N₂* → 2 N* on Ru(10-15) | r²SCAN+rVV10//rev-vdW-DF2 (remark: not checked against measurements) | reaction energy for separately adsorbed reactants and products -1.38 eV
bare Mo(110), reaction iPrOH → C3H7O* + H* (by C-H scission; iPrOH = isopropanol), 1.12 nm² cell | optB88-vdW//r²SCAN+rVV10 (remark: not checked against measurements) | energy of the adsorbed products relative to the separated reactants, with surface annealing -1.52 eV